PBE run on Sn₂PbMgO₆ (R3), Cl_O (3-fold site), 1/18 substitution finished: substitution energy E_sub = 2.78 eV
r2SCAN+D3(BJ)-ATM+SOC run on GaInSeTe (R3m), Sb_Te, 1/7 substitution (remark: doubtful: it includes the strain energy of another functional's geometry) finished: substitution energy E_sub = 1.20 eV
MACE-MPA-0 (machine-learned potential) run on NbTa₂N₃ (P6̄m2), O_N (next to 3 Nb and 3 Ta), 1/12 substitution finished: substitution energy E_sub = -0.36 eV
PBEsol run on W2AlGaB2 (C2), Zn substituting for Al, 1 in 5 (remark: doubtful: it includes the strain energy of another functional's geometry) finished: substitution energy E_sub = 0.42 eV